First-principles data

formula  space group  system  theory  remark  result
NbNiSi2(100) surface  P4/nmm  5.3 Å thick layer  HSE06  -  net moment 0.20 μB per atom
Au3In2Pd4  C2/m  -  r2SCAN  -  energy of formation -0.39 eV per atom
BaPb2SrO4  Cmmm  -  HSE06  doubtful  mean electron mass 0.19 electron masses
calcium ruthenium trioxide  P6322  -  HSE06  -  bulk modulus 120 GPa
Au2Cu2LiZr  Imm2  -  r2SCAN  -  energy of formation -0.26 eV per atom
C2InSc4Sn  P-6m2  -  PBEsol  -  bulk modulus 95 GPa
CaCdF6Rb2  Fm-3m  neutral helium interstitial defect, 40 atoms per supercell, pure elements as reference  AM05  doubtful: it includes the strain energy of another functional's geometry  defect formation energy 0.58 eV
Zr2Ga  P63/mmc  (10-10) surface, 4.2 Å film  LDA  -  density of states within about 0.2 eV of the Fermi level 1.635 states/eV per atom
AgLa5Zn4  -  slab model of the (110) surface, approximately 8 Å thick, with Au on the outermost Ag sites  r2SCAN  -  work function 3.13 eV
Cr5Se8Tl  C2/m  -  r2SCAN  -  largest spin moment on one atom 3.069 μB
Ag8Sc  I4/mmm  neutral native scandium interstitial, supercell size: 27 atoms, chemical potential limit: Ag-rich  HSE06  doubtful: it includes the strain energy of another functional's geometry  defect formation energy 4.90 eV
Cu2GeO3(010) surface  Cc  15.9 Å thick layer  HSE06  -  mean distance to the nearest neighbour 1.800 Å; shortest distance between two atoms 1.709 Å
CoSbZn  F-43m  tin atom occupying an antimony lattice site, 1 of 8 replaced  rMS-RPBEl  doubtful: it includes the strain energy of another functional's geometry  substitution energy 0.25 eV
Fe4Mn3(110) surface  C2/m  3.8 Å thick layer  HSE06  -  net moment 3.37 μB per atom
Ag4Sc  I4/m  lead atom occupying a silver lattice site, 6.25% Pb-doped  LDA  -  density of states within about 0.4 eV of the Fermi level 0.362 states/eV per atom
InSbSe3  -  Ti substituting for In in a sheet, 1 in 4  r2SCAN  -  net spin moment of the cell 1 μB; largest spin moment on one atom 0.863 μB
In3S4  I41/amd  cadmium atom occupying an indium lattice site (6-fold site), 1 of 12 replaced  PBEsol  -  substitution energy -0.53 eV
elpasolite F6NaNiRb2(110) surface  -  11.8 Å thick layer  HSE06  -  largest spin moment on one atom 0.874 μB
Mn2VZn  P4/mmm  -  PBEsol  doubtful; without LO-TO splitting  top optical phonon 268 cm⁻¹
Al2Ru3Ti  P-3m1  -  PBEsol  -  elastic constant C33 390.2 GPa; elastic constant C44 104.6 GPa; Poisson's ratio (Hill average) 0.287; longitudinal speed of sound in a polycrystal 6.724 km/s; transverse speed of sound in a polycrystal 3.673 km/s; elastic Debye temperature 511.7 K
YNbSn  P4/nmm  (100) surface, 10.4 Å film  HSE06  doubtful  density of states within about 0.2 eV of the Fermi level 0.428 states/eV per atom
AuGaPt6  P4/mmm  neutral gallium vacancy, 32 atoms per supercell, pure elements as reference  r2SCAN  -  defect formation energy 2.35 eV
ordered CdSe0.5Te0.5  P4/nmm  -  r2SCAN+D4  doubtful: it includes the strain energy of another functional's geometry  energy of formation -0.50 eV per atom
CrF6MgRb(11-20) surface  P312  10.5 Å thick layer  TASK  -  largest spin moment on one atom 3.015 μB